DFT results

Crystal & Symmetry & System & Method & Remark & Result \\
\hline
CdIn$_3$GeN$_5$ & C222$_1$ & - & derived from HSE06 and from an estimate of the branch point (r2SCAN) & - & E$_{BP}$ − E$_{CBM}$ (shifted) 0.78 eV \\
P4/nmm LaOCl(001) on R3m InSe(0001) & - & - & r2SCAN+rVV10 with HSE06 band edges & - & valence band step from the substrate to the film -2.28 eV; conduction band step from the substrate to the film 2.20 eV \\
cubic CaO (100)/orthorhombic P (010) heterojunction & - & - & r2SCAN+rVV10 with HSE06 band edges & - & valence band step from the substrate to the film -0.937 eV; conduction band step from the substrate to the film 3.98 eV \\
junction between In$_{0.625}$Ga$_{0.375}$As and In$_{0.0625}$Al$_{0.5625}$Ga$_{0.375}$As (substrate: In$_{0.375}$Al$_{0.625}$As(001)) & - & - & HSE06+SOC & - & conduction band step from the first layer to the second layer 0.815 eV; valence band step from the second layer to the first layer 0.282 eV; computed band gap E$_g$ of the first layer 0.557 eV; computed band gap E$_g$ of the second layer 1.65 eV \\
double-layer Nb$_2$Te$_6$I & - & - & r2SCAN+rVV10 & - & interfacial normal stiffness 45.3 GPa/nm; interlayer shear stiffness 15.2 GPa/nm; interlayer distance between facing atomic planes 1.62 Å \\
tetragonal ZrO$_2$ (100)/ferroelectric orthorhombic HfO$_2$ (110) heterojunction, fit 2 & - & - & r2SCAN+rVV10 with HSE06 band edges & - & valence band step from the substrate to the film -0.162 eV; conduction band step from the substrate to the film -0.510 eV \\
junction between Ge and Si$_{0.6875}$Ge$_{0.3125}$ (substrate: Si$_{0.5}$Ge$_{0.5}$(001)) & - & - & HSE06+SOC & - & conduction band step from the first layer to the second layer -0.421 eV; valence band step from the second layer to the first layer 0.633 eV; computed band gap E$_g$ of the first layer 0.681 eV; computed band gap E$_g$ of the second layer 0.893 eV \\
Sc$_6$Al$_2$N & Fm$\bar{3}$m & element: H & the filling of voids (a learned potential's choice of filling) & - & hydrogen uptake in atoms per formula unit 1 \\
junction between Zn$_{0.5}$Cd$_{0.5}$S and In$_{0.125}$Al$_{0.875}$P (substrate: GaAs(110)) & - & - & HSE06+SOC & this method failed a lab check: barrier for electrons & conduction band step from the first layer to the second layer 0.340 eV \\
hexagonal NbSe$_2$ (0001) on top of orthorhombic Hf$_3$AlN (010) & - & - & r2SCAN+rVV10 & - & ideal work of separation 3.24 J/m²; smallest cross-interface atomic separation 2.54 Å; contact potential across the interface 1.39 eV \\
Im-3m Mo(111) on Cmcm YGe(010) & - & - & r2SCAN+rVV10 & - & ideal work of separation 3.15 J/m²; smallest cross-interface atomic separation 2.54 Å; contact potential across the interface 1.44 eV \\
single-layer GaTe/Au (111) interface & - & - & r2SCAN+rVV10 with HSE06 band edges & this method failed a lab check: a barrier's change between two contacts, against spectra & n-type Schottky barrier height 0.644 eV; p-type Schottky barrier height 1.48 eV \\
tellurium trioxide & P6$_3$22 & - & an estimate of the branch point (r2SCAN+rVV10) & - & E$_{BP}$ − E$_{VBM}$ 2.92 eV \\
cubic Nb$_3$Ge (111) on top of tetragonal PdHg (110) & - & - & r2SCAN+rVV10 & - & ideal work of separation 2.85 J/m²; smallest cross-interface atomic separation 2.55 Å; contact potential across the interface -0.856 eV \\
bcc W (110)/tetragonal ZrO$_2$ (100) & - & - & r2SCAN+rVV10 with HSE06 band edges & this method failed a lab check: a barrier's change between two metals on one substrate & n-type Schottky barrier height 1.31 eV; p-type Schottky barrier height 4.38 eV \\
Fm-3m CaO(100) on F-43m BeS(100) & - & - & r2SCAN+rVV10 & - & ideal work of separation 1.76 J/m²; smallest cross-interface atomic separation 1.55 Å; interface dipole Δ -2.86 eV \\